r2SCAN+rVV10 gives Sr3Cd6Sb4P2 in C2/m an energy of formation of -0.66 eV/atom.

r2SCAN+rVV10 gives CdI2-type GeI2 in P-3m1 an energy of formation of -0.31 eV/atom. Experimentally, it has a formation enthalpy of -88.002 kJ/mol (298 K).

a relaxation time of 10 fs in r2SCAN predicts that NiHfS2 in P6_3mc (temperature: 600, doping: 21) has a peak power factor with electrons at 600 K for 10 fs of 68.9 μW/(cm K²) and a peak power factor with holes at 600 K for 10 fs of 12.2 μW/(cm K²).

r2SCAN meta-GGA predicts that U2Os3Ga in P6_3/mmc has a calculated band gap of 0.00 eV.

r2SCAN meta-GGA gives Cs2CaH4 in I4/mmm an energy of formation of -0.45 eV/atom.

r2SCAN+rVV10 gives Pb2BrCl3 in Pn-3m (remark: without LO-TO splitting) a top optical phonon of 194 cm-1.

r2SCAN+rVV10 gives CaIn5N2 in P-3m1 a density of 6.80 g/cm³, an energy above competing phases of 34 meV/atom, a cohesive energy of 3.49 eV/atom and a states at Fermi level of 0.16 per eV per atom.

a calculation of effective masses (r2SCAN on HSE06's structure, without spin-orbit coupling) gives SrSc2S4 in Cmcm a hole mass in the lightest direction of 0.67 mₑ, a hole mass in the heaviest direction of 1.47 mₑ, a holes' distance to the next band at their edge of 0.03 eV, an electrons' least distance to the next band, among the states near their edge of 0.13 eV, a holes' least distance to the next band, among the states near their edge of 0.00 eV and a mean mass of the heavier carrier in r2SCAN of 1.04 mₑ.

r2SCAN meta-GGA gives HfTa8 in I4/mmm (wavelength: 885, thickness: 10) a least plasma energy over polarisations of 5.54 eV, a reflectance at 885 nm of 86 %, a plasmonic quality −ε1/ε2 at 885 nm of 2.26, a lightness L* of 70, a redness a* of 13 and a yellowness b* of 2.

r2SCAN meta-GGA gives Ta3CAs in Cmcm an energy of formation of -0.56 eV/atom.

r2SCAN meta-GGA gives Al4Sb2O9 in R-3 an energy of formation of -2.67 eV/atom.

HSE06 hybrid DFT gives NaNdS2 in R-3m (remark: 4f levels left out) a calculated band gap of 3.06 eV.

G₀W₀@r2SCAN (with r2SCAN's spin-orbit coupling added) predicts that Ge4Se3I2 in P-3m1 has a calculated least direct gap by G0W0 with spin-orbit coupling of 0.86 eV and a calculated excess of the least direct gap over the band gap by G0W0 with spin-orbit coupling of 0.00 eV.

r2SCAN+rVV10 gives Bi2GeTeSe3 in R3m a density of 7.16 g/cm³, an energy above competing phases of 34 meV/atom and a cohesive energy of 3.14 eV/atom.

r2SCAN, at 300 K with vibrations predicts that LuFe2B6 in Immm has a volume at 300 K with vibrations by r2SCAN of 8.80 Å³ per atom.

r2SCAN+rVV10 gives praseodymium(III) phosphate in I4_1/a (no spin) a density of 5.47 g/cm³.

r2SCAN meta-GGA gives SnNbO3 in R3m a volume of 13.7 Å³/atom.

a learned potential, quasi-harmonic to first order, on a structure that the potential relaxed and DFT didn't predicts that BaMg2Ge2O7 in Cmcm has a mean linear thermal expansion at 300 K by a learned potential of 1.1 10⁻⁶/K, a mean Grüneisen parameter at 300 K by a learned potential of 0.14, a thermal pressure coefficient at 300 K by a learned potential of 0.28 MPa/K, a thermal expansion along a at 300 K by a learned potential of 7.9 10⁻⁶/K, a thermal expansion along b at 300 K by a learned potential of -19.4 10⁻⁶/K and a thermal expansion along c at 300 K by a learned potential of 14.9 10⁻⁶/K.

PBEsol, at 0 K, by one route predicts that K2PbSnO3 in P2_1 has a spontaneous polarisation of 4.5 μC/cm².

r2SCAN+rVV10 predicts that Sb(SO4)Cl in P-1 has a quadrupole coupling of ¹²¹Sb of 16.67 mm/s.

r2SCAN+rVV10 predicts that YAgTe2 in P-42_1m has a lowest optical vibration at Γ of 40 cm⁻¹, a highest vibration at Γ, with the longitudinal shift of 197 cm⁻¹ and a mean frequency of the polar vibrations of 103 cm⁻¹.

r2SCAN meta-GGA gives HfTiTcB2 in Pmc2_1 a net moment of 0.00 μB/atom.

r2SCAN+rVV10 gives disodium peroxide in P-6m2 a net moment of 0.00 μB/atom.

r2SCAN+rVV10 predicts that PtIrTe3 in R-3m has a volume of 23.7 Å³/atom.